Computed values

| Crystal | Space group | System | Functional | Remark | Surface energy [J/m2] |
|---|---|---|---|---|---|
| RhTcV6 | No. 139 | (314) face | r2SCAN | - | 3.24 |
| AlPt2 | No. 62 | (013) face | r2SCAN | - | 1.66 |
| Ca2Cu2Si3SrZn | No. 63 | (011) face | LDA | - | 1.05 |
| PdY | No. 198 | (410) face | r2SCAN | perhaps lowered by a distortion | 0.94 |